Calculated properties

DFT (r2SCAN) predicts that Ba2PdPtO6 in P-3m1 (remark: elastically unstable) has an elastic constant C11 of 144 GPa, an elastic constant C12 of 54.9 GPa, an elastic constant C13 of 37.0 GPa, an elastic constant C33 of 223 GPa, an elastic constant C44 of -15.3 GPa and an elastic constant C14 of 1.3 GPa.
DFT (r2SCAN) gives Zn3Rh4Si in I4/mmm an elastic constant C11 of 353 GPa, an elastic constant C12 of 137 GPa, an elastic constant C13 of 158 GPa, an elastic constant C33 of 307 GPa, an elastic constant C44 of 105 GPa and an elastic constant C66 of 84.7 GPa.
DFT (r2SCAN) gives MgRh2 in P63/mmc an elastic constant C11 of 284 GPa, an elastic constant C12 of 129 GPa, an elastic constant C13 of 103 GPa, an elastic constant C33 of 286 GPa and an elastic constant C44 of 33.0 GPa.
r2SCAN+rVV10 gives V2TaTe6 in C2/m an elastic constant C11 of 46.6 GPa, an elastic constant C12 of 26.0 GPa, an elastic constant C13 of 19.1 GPa, an elastic constant C22 of 87.8 GPa, an elastic constant C23 of 15.0 GPa and an elastic constant C33 of 76.4 GPa.
DFT (r2SCAN) gives CuPdSr2 in P21/m an elastic constant C44 of 22.6 GPa, an elastic constant C55 of 18.4 GPa, an elastic constant C66 of 24.0 GPa, an elastic constant C15 of -5.6 GPa, an elastic constant C25 of 0.3 GPa and an elastic constant C35 of 1.9 GPa.
DFT (r2SCAN) predicts that FeNb4Si3 in I4/mcm has an elastic constant C11 of 347 GPa, an elastic constant C12 of 137 GPa, an elastic constant C13 of 102 GPa, an elastic constant C33 of 389 GPa, an elastic constant C44 of 71.5 GPa and an elastic constant C66 of 146 GPa.
DFT (r2SCAN) predicts that SrCu4Sn2 in I4/mcm has an elastic constant C11 of 136 GPa, an elastic constant C12 of 51.8 GPa, an elastic constant C13 of 48.6 GPa, an elastic constant C33 of 199 GPa, an elastic constant C44 of 36.1 GPa and an elastic constant C66 of 17.3 GPa.
DFT (r2SCAN) predicts that AgY3O6 in P-1 has an elastic constant C45 of 4.7 GPa, an elastic constant C46 of -6.3 GPa and an elastic constant C56 of -9.5 GPa.
DFT (r2SCAN) predicts that UTl6O12 in R-3 has an elastic constant C15 of 6.2 GPa.
DFT (r2SCAN) predicts that CsAs3O8 in C2/c has an elastic constant C46 of -0.1 GPa.
DFT (r2SCAN) gives BiSc4P2 in Cmcm an elastic constant C44 of 38.5 GPa, an elastic constant C55 of 52.3 GPa and an elastic constant C66 of 68.1 GPa.
DFT (r2SCAN) predicts that Sr5Ag2 in C2/c has an elastic constant C44 of 11.2 GPa, an elastic constant C55 of 11.3 GPa, an elastic constant C66 of 2.3 GPa, an elastic constant C15 of -1.3 GPa, an elastic constant C25 of -1.0 GPa and an elastic constant C35 of 0.1 GPa.
r2SCAN+rVV10 gives C28H18N6O10Zn2 in P-1 an elastic constant C24 of 19.4 GPa, an elastic constant C25 of 0.3 GPa, an elastic constant C26 of 1.6 GPa, an elastic constant C34 of 4.7 GPa, an elastic constant C35 of -2.0 GPa and an elastic constant C36 of 1.8 GPa.
r2SCAN+U gives AlMnCa2O6 in P21/c an elastic constant C11 of 320 GPa, an elastic constant C12 of 126 GPa, an elastic constant C13 of 126 GPa, an elastic constant C22 of 308 GPa, an elastic constant C23 of 115 GPa and an elastic constant C33 of 322 GPa.
r2SCAN+rVV10 gives ZnCs4O3 in P21/c an elastic constant C11 of 42.1 GPa, an elastic constant C12 of 19.1 GPa, an elastic constant C13 of 25.5 GPa, an elastic constant C22 of 37.6 GPa, an elastic constant C23 of 22.9 GPa and an elastic constant C33 of 50.2 GPa.
DFT (r2SCAN) gives InCoSc in Pnma an elastic constant C11 of 147 GPa, an elastic constant C12 of 69.0 GPa, an elastic constant C13 of 40.5 GPa, an elastic constant C22 of 107 GPa, an elastic constant C23 of 78.3 GPa and an elastic constant C33 of 170 GPa.